Calculated properties

formula  space group  case  functional  remark  result  measured
CuInLa₂  Fm3̄m, No. 225  -  GGA-PBEsol  without LO-TO splitting  highest zone-center phonon frequency 123 cm-1  -
Ra4AsP3H4  R3m  -  GGA-PBEsol  doubtful  static dielectric constant 16.1  -
antifluorite magnesium silicide  -  under biaxial strain of +3% in the (110) plane, other dimensions fixed  r2SCAN0  -  calculated band gap 1.24 eV  unstrained Mg2Si (antifluorite, Fm-3m): band gap 0.77 eV (0 K, indirect)
Sn4SSe7  P3m1  -  HISS+SOC  -  calculated band gap 1.08 eV  -
ordered Cd₀.₅Zn₀.₅S₀.₇₅Te₀.₂₅  P3m1, No. 156  lattice parameters set to Mg₂Zn₂S₃Te values  r²SCAN  -  lowest optical phonon at the zone centre (negative if imaginary) 22.01 cm⁻¹  -
C₄NbTiW₂  Cmm2, No. 35  -  GGA-PBEsol  -  density of states within about 0.2 eV of the Fermi level 0.723 states/eV per atom; shear modulus (Hill average) 163.8 GPa; Young's modulus (Hill average) 419.4 GPa; Poisson's ratio (Hill average) 0.280; longitudinal speed of sound in a polycrystal 7.011 km/s; transverse speed of sound in a polycrystal 3.874 km/s  -
CoS  F-43m  -  RPA@r2SCAN  -  formation energy -0.29 eV/atom  CoS (P63/mmc): formation enthalpy -80.8 kJ/mol, or -0.419 eV/atom (298 K)
Cl₆RbSbSr  P312, No. 149  lattice parameters set to RbCaSbCl₆ values  HSE  -  mean distance to the nearest neighbour 2.747 Å; mean distance from the Sr site to its 6 nearest neighbours 2.860 Å  -
ZrGa2-type Al₂Ti  -  under biaxial strain of -3% in the (100) plane, other dimensions fixed  GGA-PBEsol  without LO-TO splitting  highest zone-center phonon frequency 397 cm-1  -
arsenopyrite iron arsenic sulfide  -  pressurized to 1.5 GPa  PET-OMAD-S (machine-learned potential)  -  shear modulus (Hill average) 113.3 GPa; Young's modulus (Hill average) 273.2 GPa; Poisson's ratio (Hill average) 0.206; longitudinal speed of sound in a polycrystal 6.837 km/s; transverse speed of sound in a polycrystal 4.160 km/s; elastic Debye temperature 570.8 K  -
H₃Li₂Rb  Immm, No. 71  -  GGA-PBEsol  -  formation energy -0.33 eV/atom  -
BaCaGa  P1̄, No. 2  -  HSE  -  density of states within about 0.4 eV of the Fermi level 0.610 states/eV per atom  -
Au₄BiCd₂Sb₂Sn₃  I4̄2m, No. 121  -  optB86b-vdW  doubtful: it includes the strain energy of another functional's geometry  formation energy -0.08 eV/atom  -
ZrNiCuAl  P-6m2  -  vdW-DF3-opt1  -  volume 14.7 Å³/atom  -
O₈Pb₂Ti₃  C2/m, No. 12  (010) biaxial strain, ε = +1.5%  SCAN0  -  calculated band gap 4.01 eV  -
BiOPSr₄  I4mm, No. 107  -  LAK  doubtful  hole mass (harmonic mean over directions) 0.364 m_e  -